First-principles data

PBEsol run on Ba2SH2(11-20) slab (P-3m1, no. 164), film 8.9 angstroms in thickness finished: ionization potential = 3.8 eV
HSEsol run on Ti2VC (P63/mmc), (11-20) surface, 4.4 Å film finished: work function = 3.4 eV